Computed values

Within rev-vdW-DF2, AlH₂* + NiCl₂* -> AlH₂Cl* + NiCl* on Al/Ni-terminated NiAl (110) (remark: the saddle is only one stage's, and another may be higher; DFT didn't follow the whole path) is found to have a r(Ni···Cl) of the scissile bond in the transition structure of 2.17 Å, an aluminum-chlorine distance in the activated complex (bond being formed) of 2.48 Å, a ν‡ (magnitude of the imaginary frequency, fixed slab) of 26 cm-1, a net adsorbate charge at the transition state from Bader analysis of -0.67 e and a ZPE correction to the forward barrier of -0.01 eV.